{"formula": "hexagonal Cr2Cs3Br9(10-11) slab", "sg": "P63/mmc", "case": "outermost layer Br, subsurface Cs", "xc": "r2SCAN+U+rVV10", "on-site magnetic moment μ of the outermost Cr atoms [Bohr magnetons]": 2.86}
{"formula": "monoclinic Mn3Zn3O8(11-1) slab", "sg": "C2/m", "case": "outermost layer Mn2O4, subsurface Zn", "xc": "r²SCAN", "E_vac − E_F [eV]": 5.5}
{"formula": "tetragonal Ti2Nd2O5S2", "sg": "I4/mmm", "case": "iron at the titanium position", "xc": "r2SCAN with HSE06 band edges", "remark": "further charges may be stable", "no. of unpaired e⁻ (charge -1)": 5, "no. of unpaired e⁻ (charge -2)": 4}
{"formula": "orthorhombic ZrP2S7", "sg": "Fddd", "case": "P_S + S_P antisite pair, charge: 0", "xc": "r2SCAN+rVV10", "energy cost of swapping two nearby atoms [eV]": 3.46}
{"formula": "orthorhombic Sc2Se3", "sg": "Fddd", "case": "arsenic at the selenium position, 32h site at (0.12, 0.37, 0.21)", "xc": "r2SCAN with HSE06 band edges", "remark": "further charges may be stable", "no. of unpaired e⁻ (charge 0)": 1, "no. of unpaired e⁻ (charge -1)": 0.00}
{"formula": "hexagonal NaPO3NH3", "sg": "P63", "case": "oxygen monovacancy, in equilibrium with the competing phases the host would decompose into", "xc": "r2SCAN with HSE06 band edges", "remark": "further charges may be stable", "formation energy E_f of the defect with charge +1 for a Fermi level at the top of the valence band [eV]": -0.83, "formation energy E_f of the defect with charge 0 for a Fermi level at the top of the valence band [eV]": 1.49}
{"formula": "orthorhombic In6Sc5Y(001) slab", "sg": "Immm", "case": "outermost layer YScIn2, subsurface Sc2In2", "xc": "r²SCAN", "E_vac − E_F [eV]": 3.6}
{"formula": "rhombohedral Cr2S3O12(0001) slab", "sg": "R-3", "case": "outermost layer CrO3, subsurface 3 O, from the bulk band edges", "xc": "HSE", "ionisation energy [eV]": 9.3}